HSE gives rhombohedral Cs2B12Br12 (R-3) a computed energy band gap of 3.89 eV.
r2SCAN+rVV10 shifted to the HSE06 gap gives triclinic C18H13Cl2N3OS (P-1) a zero-frequency electronic refractive index of 1.87, an ε_inf of 3.51, a RI at 589 nm of 1.94, a static electronic birefringence of 0.564, a birefringence (λ = 589 nm) of 0.663 and an Abbe's number of 16.
r2SCAN+rVV10 predicts that monoclinic UMgLi2Te4 (P2/m) has an E_f of -1.05 eV per atom.
HSE gives monoclinic Na5AtBr4 (C2/m) a computed minimum direct energy gap of 3.86 eV, a computed SOC-corrected band gap of 3.31 eV and a computed lowest direct bandgap including spin-orbit interaction of 3.31 eV.